Calculations on cubic AlAs (+1.5% biaxial strain in the (110) plane, other dimensions held) with DFT-r2SCAN yield a theoretical E_gap of 1.77 eV. When unstrained AlAs (F-43m) is measured, the band gap is 2.16 eV (298 K). Calculations on Pt₃PdSi₂ in Cm, No. 8 with r2SCAN+rVV10 yield a mean atomic volume of 15.2 Å³ per atom. With DFT-r2SCAN, we obtain for MgC₂ in C2/m, No. 12 (remark: without LO-TO splitting) an ω_max(Γ) of 1948 cm⁻¹. With r2SCAN+SOC, we obtain for RbCsAg₃AuAs₂ in Cm, No. 8 a conduction-band effective mass of 0.38 m_0. Calculations on IrRhCdPb in F4̄3m, No. 216 with DFT-r2SCAN yield a ρ_calc of 14.69 g/cm^3, an average nearest-neighbor distance of 2.826 Å, an a of 6.526 Å and a mean distance between the lead site and the 8 closest atoms of 2.826 Å. Calculations on AgCuSn₂ in P4/mmm, No. 123 with DFT-PBEsol yield a ΔHf of 0.11 eV per atom. Calculations on InFeF6 in P-1 (-0.5% uniaxial strain along [11-20]) with PBEsol0 yield a mean atomic volume of 14.1 Å³ per atom. With r2SCAN+SOC, we obtain for AgCu₂Sn in I4̄m2, No. 119 a ΔHf of 0.13 eV per atom.